Calculated properties

crystal; symmetry; theory; result; lab value
triclinic PbHfSiO5; P-1; r²SCAN; "mass per unit volume 7.71 g cm⁻³; formation energy ΔE_cp relative to the most competing phases 23 meV atom⁻¹; cohesive energy (E_coh) 6.39 eV per atom"; -
monoclinic TlSbO2; C2/c; r²SCAN; "mass per unit volume 6.99 g cm⁻³; formation energy ΔE_cp relative to the most competing phases 9 meV atom⁻¹; cohesive energy (E_coh) 3.77 eV per atom"; -
trigonal Na3CaSi8; P-3m1; r²SCAN; "mass per unit volume 2.12 g cm⁻³; formation energy ΔE_cp relative to the most competing phases 78 meV atom⁻¹; cohesive energy (E_coh) 3.62 eV per atom; total DOS at the Fermi energy 0.44 per eV per atom"; -
BaTiSb; P4/nmm; r²SCAN; "mass per unit volume 4.89 g cm⁻³; formation energy ΔE_cp relative to the most competing phases 163 meV atom⁻¹; cohesive energy (E_coh) 3.85 eV per atom; total DOS at the Fermi energy 0.24 per eV per atom"; -
V3Si2N6; R3m; r²SCAN; "mass per unit volume 4.61 g cm⁻³; formation energy ΔE_cp relative to the most competing phases 91 meV atom⁻¹; cohesive energy (E_coh) 5.93 eV per atom; total DOS at the Fermi energy 0.35 per eV per atom"; -
orthorhombic Pd2AgAu2; Cmmm; r²SCAN; "mass per unit volume 14.49 g cm⁻³; formation energy ΔE_cp relative to the most competing phases -1 meV atom⁻¹; cohesive energy (E_coh) 3.68 eV per atom; total DOS at the Fermi energy 0.29 per eV per atom"; -
monoclinic Ti2O2N; C2/m; r²SCAN; "mass per unit volume 4.44 g cm⁻³; cohesive energy (E_coh) 6.71 eV per atom; total DOS at the Fermi energy 0.278 per eV per atom"; -
rhombohedral Li3Sn3S8; R-3m; r²SCAN+rVV10; "mass per unit volume 3.61 g cm⁻³; formation energy ΔE_cp relative to the most competing phases 80 meV atom⁻¹; cohesive energy (E_coh) 3.62 eV per atom; total DOS at the Fermi energy 0.26 per eV per atom"; -
rhombohedral Ba3Lu2Y2O9; R3; r²SCAN; "mass per unit volume 6.79 g cm⁻³; formation energy ΔE_cp relative to the most competing phases -1 meV atom⁻¹; cohesive energy (E_coh) 6.52 eV per atom"; -
rhombohedral Mo3SBr3; R-3; r²SCAN; "mass per unit volume 5.25 g cm⁻³; formation energy ΔE_cp relative to the most competing phases 315 meV atom⁻¹; cohesive energy (E_coh) 3.87 eV per atom"; -
Ge3Te4; R-3m; r²SCAN+rVV10; "mass per unit volume 6.34 g cm⁻³; formation energy ΔE_cp relative to the most competing phases 29 meV atom⁻¹; total DOS at the Fermi energy 0.61 per eV per atom"; -
Na2TiTeSe2; C2/m; r²SCAN+rVV10; "mass per unit volume 4.32 g cm⁻³; formation energy ΔE_cp relative to the most competing phases 16 meV atom⁻¹; cohesive energy (E_coh) 3.72 eV per atom"; -
monoclinic Ca2UO5; P2_1/c; GGA-PBEsol; "mass per unit volume 5.76 g cm⁻³; formation energy ΔE_cp relative to the most competing phases 31 meV atom⁻¹"; density = 5.55 g/cm³ (294.65 K)
tetragonal CsZnSb; I4/mmm; r²SCAN+rVV10; "mass per unit volume 3.42 g cm⁻³; formation energy ΔE_cp relative to the most competing phases 221 meV atom⁻¹; cohesive energy (E_coh) 2.02 eV per atom"; -
orthorhombic CsRbZn2MnTe4; Ima2; r²SCAN+rVV10; "mass per unit volume 5.02 g cm⁻³; formation energy ΔE_cp relative to the most competing phases 18 meV atom⁻¹; cohesive energy (E_coh) 2.90 eV per atom"; -
tetragonal In2TeSe4; I4/m; r²SCAN+rVV10; "mass per unit volume 5.61 g cm⁻³; formation energy ΔE_cp relative to the most competing phases -2 meV atom⁻¹; cohesive energy (E_coh) 3.15 eV per atom"; -
orthorhombic HfMn2Co3Sb3; Imm2; r²SCAN; "mass per unit volume 8.79 g cm⁻³; formation energy ΔE_cp relative to the most competing phases 62 meV atom⁻¹; cohesive energy (E_coh) 4.14 eV per atom; total DOS at the Fermi energy 0.43 per eV per atom"; -
SrAlSn; P-3m1; r²SCAN; "mass per unit volume 4.39 g cm⁻³; formation energy ΔE_cp relative to the most competing phases 41 meV atom⁻¹; cohesive energy (E_coh) 3.37 eV per atom; total DOS at the Fermi energy 0.36 per eV per atom"; -
cubic BaPd3Ti4O12; I23; r²SCAN; "mass per unit volume 6.34 g cm⁻³; formation energy ΔE_cp relative to the most competing phases 154 meV atom⁻¹; cohesive energy (E_coh) 5.75 eV per atom"; -
Magnéli phase Ti5O9; -; r²SCAN+U; "mass per unit volume 4.25 g cm⁻³; formation energy ΔE_cp relative to the most competing phases 2 meV atom⁻¹"; density = 4.31 g/cm³ (triclinic, X-ray density)
cubic Ba4HfBi4; P-43n; r²SCAN+rVV10; "mass per unit volume 6.70 g cm⁻³; formation energy ΔE_cp relative to the most competing phases 1 meV atom⁻¹; cohesive energy (E_coh) 3.87 eV per atom"; -
Ge2As2Se5; P-3m1; r²SCAN+D4; "mass per unit volume 5.62 g cm⁻³; formation energy ΔE_cp relative to the most competing phases 110 meV atom⁻¹"; -
orthorhombic LaCd2ZnP3; Cmcm; r²SCAN+rVV10; "mass per unit volume 5.42 g cm⁻³; formation energy ΔE_cp relative to the most competing phases -1 meV atom⁻¹; cohesive energy (E_coh) 3.44 eV per atom"; -
B5CN4; I-4; GGA-PBEsol; "mass per unit volume 3.36 g cm⁻³; total DOS at the Fermi energy 0.21 per eV per atom"; -
cubic MnIn2O4; Fd-3m; r²SCAN; "mass per unit volume 6.28 g cm⁻³; formation energy ΔE_cp relative to the most competing phases 13 meV atom⁻¹; cohesive energy (E_coh) 4.63 eV per atom"; -
rhombohedral BeAlAsTe; R3m; r²SCAN; mass per unit volume 4.34 g cm⁻³; -
Y3AlN2; P63/mmc; rev-vdW-DF2; "mass per unit volume 4.88 g cm⁻³; formation energy ΔE_cp relative to the most competing phases 92 meV atom⁻¹; total DOS at the Fermi energy 0.37 per eV per atom"; -
orthorhombic TaWB2; Imma; r²SCAN; "mass per unit volume 14.91 g cm⁻³; formation energy ΔE_cp relative to the most competing phases 8 meV atom⁻¹; cohesive energy (E_coh) 7.71 eV per atom; total DOS at the Fermi energy 0.34 per eV per atom"; -
orthorhombic AcFeO3; Imma; r²SCAN; "mass per unit volume 8.72 g cm⁻³; formation energy ΔE_cp relative to the most competing phases -108 meV atom⁻¹; cohesive energy (E_coh) 6.12 eV per atom"; -
monoclinic ZnAl2ZrN4; Pc; r²SCAN; "mass per unit volume 4.65 g cm⁻³; cohesive energy (E_coh) 5.51 eV per atom"; -
tetragonal Rb2Zn2P2Cl; I4/mmm; GGA-PBEsol; "mass per unit volume 3.98 g cm⁻³; formation energy ΔE_cp relative to the most competing phases 59 meV atom⁻¹; total DOS at the Fermi energy 0.17 per eV per atom"; -
cubic Cu3AsS3; P2_13; r²SCAN; "mass per unit volume 4.44 g cm⁻³; formation energy ΔE_cp relative to the most competing phases 67 meV atom⁻¹; cohesive energy (E_coh) 3.57 eV per atom"; Cu3AsS3 (I-43m): density = 4.5 g/cm³ (approximate)